First-principles data

* Ag3AuSb4Te4 (space group Cm): PBEsol mean Ag–neighbor distance (7 nearest neighbors) 2.881 Å, mean Au–neighbor distance (7 nearest neighbors) 2.871 Å
* ScCo₄Sb₂(100) slab (space group P4₂/mnm), film thickness 10.9 Å: HSE06 (remark: doubtful) electron work function 4.39 eV